DFT results

At the GGA-PBEsol level, a (102)-oriented surface of TaTiN3 (Cmcm) shows a surface energy of 1.38 J/m².